Computed values

the iron antimonide Fe₃Sb (space group Fm-3m) was studied in r2SCAN, where its reflectance (450 nm) equals 53 %, its reflectance (550 nm) equals 53 %, its reflectance (633 nm) equals 60 % and its reflectance (650 nm) equals 60 %.
Within r2SCAN, Sr₃Ag₉Al₂ intermetallic (space group Immm) is found to have a reflectance (450 nm) of 72 %, a reflectance (550 nm) of 75 %, a reflectance (633 nm) of 74 % and a reflectance (650 nm) of 74 %.
Within r2SCAN, MnCoPdGa intermetallic (space group F-43m) is found to have a reflectance (450 nm) of 41 %, a reflectance (550 nm) of 54 %, a reflectance (633 nm) of 51 % and a reflectance (650 nm) of 49 %.
Within r2SCAN, Sc₃Pd₄Zn₄ intermetallic (space group Immm) is found to have a reflectance (450 nm) of 51 %, a reflectance (550 nm) of 62 %, a reflectance (633 nm) of 66 % and a reflectance (650 nm) of 67 %.
the lanthanum nickel arsenide LaNi₄As₂ (space group R-3m) was studied in r2SCAN, where its reflectance (450 nm) equals 45 %, its reflectance (550 nm) equals 48 %, its reflectance (633 nm) equals 45 % and its reflectance (650 nm) equals 45 %.
hexagonal tantalum disilicide was studied in r2SCAN, where its reflectance (450 nm) equals 54 %, its reflectance (550 nm) equals 51 %, its reflectance (633 nm) equals 46 % and its reflectance (650 nm) equals 46 %.
La2Pd5Cu5 (space group Pmmm) was studied in r2SCAN, where its reflectance (450 nm) equals 57 %, its reflectance (550 nm) equals 61 %, its reflectance (633 nm) equals 60 % and its reflectance (650 nm) equals 60 %.
Within r2SCAN, Mg2PtCu3 (space group R-3m) is found to have a reflectance (450 nm) of 58 %, a reflectance (550 nm) of 62 %, a reflectance (633 nm) of 73 % and a reflectance (650 nm) of 74 %.
Within r2SCAN, LaRuRh2Ga4 (space group R-3m) is found to have a reflectance (450 nm) of 44 %, a reflectance (550 nm) of 46 %, a reflectance (633 nm) of 48 % and a reflectance (650 nm) of 49 %.
Ti₃Ru₄Al intermetallic (space group I4/mmm) was studied in r2SCAN, where its reflectance (450 nm) equals 58 %, its reflectance (550 nm) equals 59 %, its reflectance (633 nm) equals 56 % and its reflectance (650 nm) equals 56 %.
Within r2SCAN, the strontium rhodium platinum antimonide Sr₂RhPt₃Sb₄ (space group P-4m2) is found to have a reflectance (450 nm) of 36 %, a reflectance (550 nm) of 46 %, a reflectance (633 nm) of 48 % and a reflectance (650 nm) of 51 %.
La2Sc2As2O (space group I4/mmm) was studied in r2SCAN, where its reflectance (450 nm) equals 30 %, its reflectance (550 nm) equals 21 %, its reflectance (633 nm) equals 42 % and its reflectance (650 nm) equals 46 %.
Within r2SCAN, Mg₅RhIn₂ intermetallic (space group I4/mmm) is found to have a reflectance (450 nm) of 68 %, a reflectance (550 nm) of 69 %, a reflectance (633 nm) of 75 % and a reflectance (650 nm) of 76 %.
Within r2SCAN, the barium silver germanide BaAg₄Ge₂ (space group Cmmm) is found to have a reflectance (450 nm) of 48 %, a reflectance (550 nm) of 52 %, a reflectance (633 nm) of 53 % and a reflectance (650 nm) of 53 %.
Within r2SCAN, the silver germanide Ag₅Ge (space group Cmmm) is found to have a reflectance (450 nm) of 67 %, a reflectance (550 nm) of 71 %, a reflectance (633 nm) of 73 % and a reflectance (650 nm) of 73 %.
Within r2SCAN, the nickel niobium sulfide NiNb₃S₆ (space group P6₃22) is found to have a reflectance (450 nm) of 41 %, a reflectance (550 nm) of 37 %, a reflectance (633 nm) of 31 % and a reflectance (650 nm) of 30 %.
ZrZnIn (space group P63/mmc) was studied in r2SCAN, where its reflectance (450 nm) equals 43 %, its reflectance (550 nm) equals 45 %, its reflectance (633 nm) equals 48 % and its reflectance (650 nm) equals 49 %.
Within r2SCAN, Zr₅AuIn₄ intermetallic (space group P4/mmm) is found to have a reflectance (450 nm) of 45 %, a reflectance (550 nm) of 46 %, a reflectance (633 nm) of 48 % and a reflectance (650 nm) of 48 %.
Within r2SCAN, PdInGa₄ intermetallic (space group I4/mcm) is found to have a reflectance (450 nm) of 73 %, a reflectance (550 nm) of 71 %, a reflectance (633 nm) of 73 % and a reflectance (650 nm) of 73 %.
Within r2SCAN, the palladium selenide Pd₃Se (space group Cmcm) is found to have a reflectance (450 nm) of 53 %, a reflectance (550 nm) of 57 %, a reflectance (633 nm) of 55 % and a reflectance (650 nm) of 55 %.
Ru₂FeGa intermetallic (space group Fm-3m) was studied in r2SCAN, where its reflectance (450 nm) equals 62 %, its reflectance (550 nm) equals 58 %, its reflectance (633 nm) equals 62 % and its reflectance (650 nm) equals 62 %.
Within r2SCAN, Sr2MgAu3Ga4 (space group P-4m2) is found to have a reflectance (450 nm) of 53 %, a reflectance (550 nm) of 66 %, a reflectance (633 nm) of 64 % and a reflectance (650 nm) of 62 %.
Within r2SCAN, the manganese aluminum phosphide MnAlP (space group Pnma) is found to have a reflectance (450 nm) of 51 %, a reflectance (550 nm) of 54 %, a reflectance (633 nm) of 53 % and a reflectance (650 nm) of 53 %.
Within r2SCAN, TaNbNi2B2 (space group Amm2) is found to have a reflectance (450 nm) of 52 %, a reflectance (550 nm) of 54 %, a reflectance (633 nm) of 55 % and a reflectance (650 nm) of 55 %.
Within r2SCAN, Ni3Bi4 (space group C2/m) is found to have a reflectance (450 nm) of 57 %, a reflectance (550 nm) of 60 %, a reflectance (633 nm) of 64 % and a reflectance (650 nm) of 65 %.
Within r2SCAN+rVV10, the bismuth telluride Bi₃Te₄ (space group Cmmm) is found to have a reflectance (450 nm) of 64 %, a reflectance (550 nm) of 67 %, a reflectance (633 nm) of 67 % and a reflectance (650 nm) of 66 %.
Pd₄Ag₃Au₄ intermetallic (space group Immm) was studied in r2SCAN, where its reflectance (450 nm) equals 54 %, its reflectance (550 nm) equals 55 %, its reflectance (633 nm) equals 58 % and its reflectance (650 nm) equals 59 %.
the yttrium silver silicide YAgSi (space group Pnma) was studied in r2SCAN, where its reflectance (450 nm) equals 45 %, its reflectance (550 nm) equals 53 %, its reflectance (633 nm) equals 52 % and its reflectance (650 nm) equals 52 %.
Within r2SCAN, NbPN₃ (space group Amm2) is found to have a reflectance (450 nm) of 20 %, a reflectance (550 nm) of 28 %, a reflectance (633 nm) of 28 % and a reflectance (650 nm) of 28 %.
Within r2SCAN, Y4AsS2 (space group C2/m) is found to have a reflectance (450 nm) of 31 %, a reflectance (550 nm) of 34 %, a reflectance (633 nm) of 41 % and a reflectance (650 nm) of 40 %.
ScPt2In7 (space group I4/mmm) was studied in r2SCAN, where its reflectance (450 nm) equals 58 %, its reflectance (550 nm) equals 62 %, its reflectance (633 nm) equals 60 % and its reflectance (650 nm) equals 59 %.
AgGa₂ intermetallic (space group P-3m1) was studied in r2SCAN, where its reflectance (450 nm) equals 81 %, its reflectance (550 nm) equals 77 %, its reflectance (633 nm) equals 77 % and its reflectance (650 nm) equals 77 %.